Computed values

r2SCAN+rVV10 gives C6H6BrClKNO3S (P21/c) a C44 of 4.4 GPa, a C55 of 8.5 GPa, a C66 of 5.3 GPa, a C15 of -7.5 GPa, a C25 of 1.0 GPa and a C35 of -0.2 GPa.
r2SCAN gives YNi4Cu (Cmmm) a C11 of 235 GPa, a C12 of 111 GPa, a C13 of 112 GPa, a C22 of 240 GPa, a C23 of 90.3 GPa and a C33 of 294 GPa.
r2SCAN gives BaAgF5 (P-1) a C44 of 12.1 GPa, a C55 of 15.1 GPa, a C66 of 25.6 GPa, a C14 of -4.0 GPa, a C15 of 4.6 GPa and a C16 of 7.0 GPa.
r2SCAN predicts that Zn2MnS3 (Cc) has a C44 of 24.4 GPa, a C55 of 24.5 GPa, a C66 of 31.6 GPa, a C15 of 10.8 GPa, a C25 of -9.8 GPa and a C35 of 0.3 GPa.